YbPb3 in #221, (111)-oriented surface, 11.1 Å film by r2SCAN (remark: doubtful) -> N(E) within ~0.2 eV of E_F 0.607 states/eV per atom
Ca2Pt3PdZn4 in #115 by r2SCAN -> N(E) within ~0.4 eV of E_F 0.299 states/eV per atom
Zr2Ge in #157, neutral Va_Ge defect (site 1 of 2), 27-atom cell by HSE06 -> N(E) within ~0.4 eV of E_F 0.565 states/eV per atom
Mn3FeIr12 in #229 by SOGGA -> N(E) within ~0.4 eV of E_F 1.070 states/eV per atom, spin polarization near E_F 25.08 %, largest local spin magnetic moment μ_spin 2.508 μB
Fe2Ir2Rh2Pt3 in Cm by HSE06 (remark: not the ground state; doubtful) -> alloy formation enthalpy from the C2/m parent compounds Fe2Ir4Pt3 and Fe2Rh4Pt3 5.814 meV atom⁻¹
MnBiSe2Br, thin (001)-oriented layer, about 13 Å thick by LDA (remark: not the ground state) -> work function Φ 4.04 eV
LaNi4In6 in I-42m by PET-OMat-S (machine-learned potential) -> atomic volume 20.0 A^3/atom
Hf4Ru3Ir in #139, (100)-oriented surface, 6.8 Å film by PBEsol -> N(E) within ~0.2 eV of E_F 0.622 states/eV per atom
La5PtZn4 in P4/mmm, (101) surface, 14.5 Å film by r2SCAN -> nearest-neighbor distance averaged over all atoms 2.996 angstrom, geometric slab thickness excluding atomic radii 13.81 angstrom, separation of the closest pair of atoms 2.686 angstrom
CaWF6 in Fm-3m by PET-MAD-S 1.6 (machine-learned potential) -> Voigt–Reuss–Hill shear modulus 22.87 GPa, Young's modulus E in the Hill approximation 61.24 GPa, stiffness matrix element C11 169.5 GPa, stiffness matrix element C12 10.07 GPa, stiffness matrix element C44 6.35 GPa, ν (Hill average) 0.339
Sn3S3Se2Te in #8, nanosheet, 1 layer by r2SCAN+D3(BJ) -> enthalpy of formation -0.35 eV per atom
Sc3Hf5N8 in #166, neutral Va_Sc defect, 32-atom cell by PBEsol -> N(E) within ~0.4 eV of E_F 0.200 states/eV per atom
delta-FeAl3Si2 in #60, Ga_Al defect (10-fold site), 1 in 12 by r2SCAN -> cell parameter a 6.025 angstrom, length of lattice vector b 6.034 angstrom, c lattice constant 9.401 angstrom, average distance from the impurity site to the 10 nearest atoms 2.620 angstrom, ΔV/V (per-atom volumes) 0.155 %
Sc5RhPd4 in #123, (110)-oriented surface, 9.2 Å film by HISS -> calculated E_g 0.00 eV
BaMgAg in #139, (100)-oriented surface, 4.7 Å film by r2SCAN+SOC -> E_surf 0.53 J m-2
Ba4SO3 in #215 by PBEsol -> calculated density 4.535 g/cc, nearest-neighbor distance averaged over all atoms 2.622 angstrom, cell parameter a 6.131 angstrom, average distance from O to its 4 nearest neighbors 2.582 angstrom, average distance from S to its 4 nearest neighbors 2.905 angstrom
Ru2Co in #187, (11-20)-oriented surface, 4.0 Å film by HSE06 -> calculated E_g 0.00 eV
NiTa2O6 in P42/mnm, Si substituting for Ni, 1 in 4 by SOGGA -> total spin magnetic moment of the cell 3.999 μB, largest local spin magnetic moment μ_spin 1.302 μB
SnZnTe2 in #186, nanosheet, 2 layers by r2SCAN -> calculated E_g 0.34 eV
Ca4H2F2Br3Cl in Fmm2 by HSE06+D3(BJ) -> Voigt–Reuss–Hill shear modulus 23.52 GPa, Young's modulus E in the Hill approximation 58.08 GPa, highest Γ-point phonon frequency of the simulation cell 1048 cm⁻¹, alloy formation enthalpy from the P-4m2 parent compounds Ca2HFBr2 and Ca2HFCl2 5.630 meV atom⁻¹, ν (Hill average) 0.235
ScZr3O in #221 by r2SCAN -> N(E) within ~0.4 eV of E_F 0.891 states/eV per atom
Ca3YAl8 in #156, neutral Al_Ca defect (next to 12 Al, 1 Ca and 3 Y), 36-atom cell, from the pure elements by PBEsol -> energy of formation 1.36 eV
Ni6ZnAl8 in #148, Cu_Al defect (11-fold site), 1 in 16 by r2SCAN+rVV10 -> N(E) within ~0.4 eV of E_F 0.362 states/eV per atom
SrCa2Al in #99, (110)-oriented surface, 8.2 Å film by r2SCAN -> N(E) within ~0.2 eV of E_F 0.889 states/eV per atom